formula, case, functional, remark, result
pair of neutral Ag and In atoms in vacuum, "lowest electronic state found, spin-unrestricted", scalar-relativistic LDA, unlike r2SCAN's, 2M_S at R = 0.6 Å 2; 2M_S at R = 1.5 Å 0.00
pair of neutral Ti and Re atoms in vacuum, "lowest electronic state found, spin-unrestricted", scalar-relativistic r²SCAN, -, 2M_S at R = 1.3 Å 1; 2M_S at R = 1.4 Å 1; 2M_S at R = 1.5 Å 1; 2M_S at R = 1.6 Å 1; 2M_S at R = 1.8 Å 1
pair of neutral Si and Pd atoms in vacuum, "lowest electronic state found, spin-unrestricted", scalar-relativistic LDA, unlike r2SCAN's, 2M_S at R = 0.5 Å 0.00; 2M_S at R = 0.7 Å 0.00; 2M_S at R = 1.3 Å 0.00
pair of neutral Si and Tc atoms in vacuum, "lowest electronic state found, spin-unrestricted", scalar-relativistic r²SCAN, -, 2M_S at R = 1.8 Å 3
pair of neutral Y and Ru atoms in vacuum, "lowest electronic state found, spin-unrestricted", scalar-relativistic Hartree-Fock, unlike r2SCAN's, 2M_S at R = 0.4 Å 3; 2M_S at R = 0.45 Å 1; 2M_S at R = 0.5 Å 3
an isolated pair of neutral Al and Au atoms, "lowest electronic state found, spin-unrestricted", scalar-relativistic r²SCAN, -, 2M_S at R = 0.25 Å 2; 2M_S at R = 0.3 Å 2; 2M_S at R = 0.35 Å 2; 2M_S at R = 0.4 Å 2; 2M_S at R = 0.45 Å 2; 2M_S at R = 0.5 Å 2
pair of neutral Co and I atoms in vacuum, "lowest electronic state found, spin-unrestricted", scalar-relativistic ωB97M-V, unlike r2SCAN's, 2M_S at R = 0.35 Å 2; 2M_S at R = 1.2 Å 0.00
an isolated pair of neutral Zn and Ag atoms, "lowest electronic state found, spin-unrestricted", scalar-relativistic Hartree-Fock, unlike r2SCAN's, 2M_S at R = 0.45 Å 3; 2M_S at R = 0.8 Å 3; 2M_S at R = 1.1 Å 3
pair of neutral Ca and Zn atoms in vacuum, "lowest electronic state found, spin-unrestricted", scalar-relativistic MP2, "less sure, as one determinant describes the pair poorly; unlike r2SCAN's", 2M_S at R = 0.3 Å 0.00
an isolated pair of neutral Ne and Ir atoms, "lowest electronic state found, spin-unrestricted", scalar-relativistic Hartree-Fock, unlike r2SCAN's, 2M_S at R = 0.6 Å 3; 2M_S at R = 0.7 Å 3; 2M_S at R = 1.8 Å 3
an isolated pair of neutral Mg and P atoms, "lowest electronic state found, spin-unrestricted", scalar-relativistic r²SCAN, -, 2M_S at R = 1.8 Å 1; 2M_S at R = 2 Å 1; 2M_S at R = 2.2 Å 1
an isolated pair of neutral Li and Ca atoms, "lowest electronic state found, spin-unrestricted", scalar-relativistic MP2, unlike r2SCAN's, 2M_S at R = 0.7 Å 1; 2M_S at R = 1.1 Å 1; 2M_S at R = 1.2 Å 1; 2M_S at R = 1.3 Å 1; 2M_S at R = 1.4 Å 1; 2M_S at R = 1.5 Å 1
pair of neutral Sr and Cs atoms in vacuum, "lowest electronic state found, spin-unrestricted", scalar-relativistic Hartree-Fock, unlike r2SCAN's, 2M_S at R = 1.2 Å 5; 2M_S at R = 1.3 Å 5
pair of neutral Zn and Cd atoms in vacuum, "lowest electronic state found, spin-unrestricted", scalar-relativistic ωB97M-V, unlike r2SCAN's, 2M_S at R = 1.4 Å 0.00
pair of neutral Ge and Lu atoms in vacuum, "lowest electronic state found, spin-unrestricted", scalar-relativistic r²SCAN, -, 2M_S at R = 0.35 Å 3; 2M_S at R = 0.4 Å 1; 2M_S at R = 0.45 Å 1; 2M_S at R = 0.5 Å 1; 2M_S at R = 0.6 Å 3; 2M_S at R = 0.7 Å 3
pair of neutral Co and Tl atoms in vacuum, "lowest electronic state found, spin-unrestricted", scalar-relativistic MP2, "less sure, as one determinant describes the pair poorly; unlike r2SCAN's", 2M_S at R = 1.4 Å 2
pair of neutral Ga and Ag atoms in vacuum, "lowest electronic state found, spin-unrestricted", scalar-relativistic r²SCAN, -, 2M_S at R = 1.3 Å 2; 2M_S at R = 1.4 Å 0.00; 2M_S at R = 1.5 Å 0.00; 2M_S at R = 1.6 Å 0.00; 2M_S at R = 1.8 Å 0.00; 2M_S at R = 2 Å 0.00
pair of neutral He and Ar atoms in vacuum, "lowest electronic state found, spin-unrestricted", scalar-relativistic r²SCAN, "spin-contaminated, so the true ground state's may differ", 2M_S at R = 0.07 Å 0.00; 2M_S at R = 0.1 Å 0.00; 2M_S at R = 0.125 Å 0.00; 2M_S at R = 0.8 Å 0.00
pair of neutral Sn atoms in vacuum, "lowest electronic state found, spin-unrestricted", scalar-relativistic MP2, unlike r2SCAN's, 2M_S at R = 0.9 Å 2; 2M_S at R = 2.2 Å 0.00
pair of neutral S and Y atoms in vacuum, "lowest electronic state found, spin-unrestricted", scalar-relativistic CCSD(T), unlike r2SCAN's, 2M_S at R = 1.3 Å 1
pair of neutral H and Rh atoms in vacuum, "lowest electronic state found, spin-unrestricted", scalar-relativistic r²SCAN, -, 2M_S at R = 0.6 Å 2; 2M_S at R = 0.7 Å 2; 2M_S at R = 0.8 Å 2; 2M_S at R = 0.9 Å 2; 2M_S at R = 1 Å 2; 2M_S at R = 1.1 Å 2
pair of neutral B and Co atoms in vacuum, "lowest electronic state found, spin-unrestricted", scalar-relativistic ωB97M-V, unlike r2SCAN's, 2M_S at R = 0.2 Å 0.00; 2M_S at R = 0.4 Å 0.00; 2M_S at R = 0.45 Å 0.00; 2M_S at R = 0.5 Å 0.00; 2M_S at R = 0.6 Å 0.00; 2M_S at R = 1.3 Å 0.00
pair of neutral F and W atoms in vacuum, "lowest electronic state found, spin-unrestricted", scalar-relativistic r²SCAN, -, 2M_S at R = 0.2 Å 1; 2M_S at R = 0.25 Å 1; 2M_S at R = 0.3 Å 1; 2M_S at R = 0.35 Å 1; 2M_S at R = 0.4 Å 1; 2M_S at R = 0.45 Å 1
pair of neutral B and Bi atoms in vacuum, "lowest electronic state found, spin-unrestricted", scalar-relativistic MP2, unlike r2SCAN's, 2M_S at R = 1.8 Å 0.00; 2M_S at R = 2 Å 0.00